Calculated properties

CsCeZnSe2S [Cmcm] / r2SCAN meta-GGA / modulus of rigidity (G) 17 GPa / Young's modulus E 42 GPa
CuZn2Al3O8 [No. 166], (01-15) surface / r2SCAN meta-GGA (remark: may be polar) / γ_surf 1.72 J/m²
Zn8Be4Sn5Si7N24 [No. 1], (211) surface / r2SCAN meta-GGA (remark: may be polar) / γ_surf 1.95 J/m²
Dy2Ru2BeSi3 [No. 38] / r2SCAN meta-GGA / ΔEf -0.83 eV per atom
CaFe16Ge7O32 [No. 8] / r2SCAN+U (remark: the magnetic order is undecided) / magnetic moment per atom 0.00 μB per atom
MgPd3TlSb [P3m1] / r2SCAN+rVV10 / bulk modulus B0 116 GPa
Cu3TaTe4 [P-43m] / r2SCAN meta-GGA / mean atomic volume 26.5 Å³ per atom
Li7O3F [P-3m1], (0001) surface / r2SCAN meta-GGA / γ_surf 0.28 J/m²
half-Heusler TiNiSn [F-43m], (100) surface / RPBE / Ead of H using RPBE -0.61 eV
alpha-NaAlO2 / HSE06 hybrid DFT / mean atomic volume 9.4 Å³ per atom
LuThMn18Co20 [No. 87] / r2SCAN meta-GGA / modulus of rigidity (G) 105 GPa / Young's modulus E 264 GPa
chalcopyrite MgSiN2 / r2SCAN meta-GGA / mean atomic volume 10.5 Å³ per atom
BiMnSbSeS3 [No. 36] / r2SCAN+rVV10 / mean atomic volume 24.1 Å³ per atom
Ni11CuSn2Te4 [P4mm] / GGA-PBEsol / bulk modulus B0 120 GPa
La7RhTi7NbSb8O48 [No. 143] / r2SCAN meta-GGA / modulus of rigidity (G) 33 GPa / Young's modulus E 90 GPa
pyrochlore Sc2Si2O7 [No. 227] / a fit to the RPA's screening (on r2SCAN's bands) / range-separation parameter of the model dielectric function 1.52 Å⁻¹
NaSn6Ge24MoTe32 [Cm], (201) surface / r2SCAN+rVV10 / γ_surf 0.34 J/m²
NaSr3SbO6 [C2], (131) surface / r2SCAN meta-GGA / γ_surf 0.44 J/m²
Y2AcS4 [No. 63], (130) surface / GGA-PBEsol / γ_surf 0.66 J/m²
SrTeO3 [No. 11] / r2SCAN+rVV10 / ΔEf -2.15 eV per atom
TcIn26P26Se [No. 216] / r2SCAN+rVV10 / magnetic moment per atom 0.09 μB per atom
La6Nd4Ir23 [P-3m1] / r2SCAN meta-GGA / ΔEf -0.70 eV per atom
CuTe [No. 129] / r2SCAN+rVV10 / modulus of rigidity (G) 15 GPa / Young's modulus E 39 GPa
Bi3ScS6 [No. 148] / r2SCAN+rVV10 / mean atomic volume 26.1 Å³ per atom